Calculated properties

crystal & case & functional & remark & initial-state In 1s core-level binding energy shift relative to the In average in the defect-free film [eV] & defect-induced initial-state shift in the In 1s binding energy of the same atom [eV] \\
\hline
amorphous In-Ga-Zn oxide (In:Ga:Zn = 1:4:1) & In atom (bonded to 6 O; 2.91 Å from the defect) at interstitial H (charge -1; as H on metal; nearest metals Ga at 1.5 Å, Ga at 2.6 Å, Ga at 2.6 Å, In at 2.9 Å and Zn at 3.2 Å) & r2SCAN meta-GGA & not checked against measurements; a learned potential made the glass; usually not the lowest form at this charge; includes a lasting rearrangement of the glass; without the cell's charged background, about 0.2 eV higher per unit of positive charge; with the core hole its sign may differ & -0.11 & -0.01 \\